DFT results

* transition state of the gas-phase ligand exchange Ni(CH2CHCH2)Cp + SiCl(CH3)3 → NiCpCl + Si(CH2CHCH2)(CH3)3, on the singlet surface: ωB97X-D3(BJ) r(Si–C) for the bond being formed 2.18 Å, forming-bond Si-C Mayer BO 0.49
* transition state of the gas-phase protolysis Si(CH3)4 + CH3C(O)OH → Si(CH3)3(OC(CH3)(O)) + CH4, on the singlet surface: ωB97X-D3(BJ) breaking Si–C bond length 2.14 Å, Mayer bond order of the breaking Si–C bond 0.63, breaking H–O bond length 1.33 Å, Mayer bond order of the breaking H–O bond 0.38, r(Si–O) for the bond being formed 2.11 Å, forming-bond Si-O Mayer BO 0.52
* the transition state of the gas-phase protolysis SiI(CH3)2(N(CH3)2) + HI → SiI2(CH3)(N(CH3)2) + CH4, singlet path: ωB97X-D3(BJ) breaking Si–C bond length 2.22 Å, Mayer bond order of the breaking Si–C bond 0.52, breaking H–I bond length 2.26 Å, Mayer bond order of the breaking H–I bond 0.37, r(Si–I) for the bond being formed 3.50 Å, forming-bond Si-I Mayer BO 0.14